First-principles data

Crystal  Symmetry  System  Functional  Remark  Result
(101) surface of α-cristobalite SiO2 with 4.9 Q³ silanols/nm²  -  band of the C-H stretch of CH bonded to two C (5 modes per cell) at the reacting site after the step O-H* + SiPh(OMe)3 → O-SiPh(OMe)2* + MeOH, computational cell 1.6 nm² in area  PBEsol  not checked against measurements; the product may have lower forms; rough, from few k-points  infrared intensity (per cell, summed over both in-plane directions) 18 km/mol
MgO in the rock-salt structure  -  stress-free, space group Fm-3m, pseudocubic axes a ≤ b ≤ c, single domain at 0 K and fixed strain  PBEsol  not checked against measurements; r2SCAN+rVV10 misses the rise in permittivity seen in real (Be,Mg)O films  permittivity between fields of ±1 MV/cm (along c) 10.1; polarization induced by 1 MV/cm (along c) 0.80 μC/cm²; energy density stored at 1 MV/cm (along c) 0.40 J/cm³
reaction Rh(acac)(cod)* → Rh(cod)* + acac* on Rh(111) precovered with 5.1 H per nm²  -  1.57 nm² cell, acac: acetylacetonate, cod: 1,5-cyclooctadiene  rev-vdW-DF2  this method missed its lab check on clean surfaces' barriers; DFT didn't follow the whole path; an earlier saddle may be higher; the clean surface's value is doubtful  energy of the transition state less that on the clean surface, both relative to the gas 0.08 eV
CoSi2  Fm-3m  free-standing 1.24 nm thick (100) film, 9 atomic layers, both faces Si-terminated, with 7.1 N atoms/nm² adsorbed in an ordered layer on the top face, 300 K, current along [001]  PBEsol on rescaled r2SCAN geometries  not checked against measurements  ballistic conductance per width (Fermi level shifted by -0.2 eV) 10.5 G₀/nm; ballistic conductance per width (Fermi level shifted by -0.1 eV) 9.83 G₀/nm; ballistic conductance per width (Fermi level shifted by +0.1 eV) 9.48 G₀/nm; ballistic conductance per width (Fermi level shifted by +0.2 eV) 9.25 G₀/nm
the gas-phase dissociative electron attachment e⁻ + SiMe3(OCH2CF3) → SiMe2(OCH2CF3) + CH3⁻  -  -  PBE0-D3(BJ)//ωB97X-D3(BJ)  not checked against measurements  thermochemical threshold energy at 0 K 3.91 eV
one Hf-for-Si substitution 1.4 Å deep in NiSi2(111) with Si termination  -  -  BEEF-vdW on rescaled rev-vdW-DF2 geometries  the same calculation in rev-vdW-DF2 missed its lab check on pure metals  substitution energy (Hf taken from solid Hf, Si returned to solid Si) 0.65 eV; segregation energy (from the like site 4.6 Å deep, negative if this site is favored) 0.56 eV
W-doped InGaZnO4 (R3m, 25% of In sites substituted, 3.1×10²¹ cm⁻³)  -  layered Ga/Zn ordering, periodically repeated neutral impurities, r2SCAN lattice of the pure host crystal, spin-orbit coupling not included  TASK on r2SCAN geometries  not checked against measurements; one dopant per cell can't show mixed charge states; dopant states pin the Fermi level, so the carrier count is an estimate  number of free electrons per dopant 0.05
atomic Cl adsorbed on bare monoclinic ZrO2(-111)  -  adsorbate density 0.75 nm^-2  r2SCAN+rVV10  not checked against measurements  adsorption energy (negative if bound) -1.69 eV; adsorption energy (against half a free Cl2 molecule) -0.38 eV
5-layer stack of MoS2 in AbA BaB AcA CaC AcA stacking  -  stacking written from the bottom layer up, anion sites capitalized  r2SCAN+rVV10  not checked against measurements  mean electrostatic potential at layer 5's atoms minus layer 4's (from the bottom) -7.5 mV; electron transfer upward from layer 4 to layer 5 0.07 ×10¹² cm⁻²
the gas-phase ligand exchange TiF4 + Al(C2H5)3 → Ti(C2H5)F3 + Al(C2H5)2F  -  -  ωB97X-D3(BJ)  -  transition-state entropy at 298 K and 1 bar (relative to the separated reactants, singlet path, step 2 of 2) -174.1 J/(mol K); zero-point contribution to the transition-state enthalpy (relative to the separated reactants, singlet path, step 2 of 2) 6.2 kJ/mol
CaPdIn  Pnma  r2SCAN structure, axes b < a < c  LAK  -  mean Fermi velocity 6.49 ×10⁵ m/s
antipolar orthorhombic (Pbca) Hf0.5Zr0.5O2  -  clamped to the polar phase's (111) plane at +2% biaxial strain, in its own lowest orientation, one quasi-random Hf16Zr16O64 cell  PBEsol  not checked against measurements  shortest edge of the pseudocubic cell 5.061 Å; middle edge of the pseudocubic cell 5.095 Å; longest edge of the pseudocubic cell 5.278 Å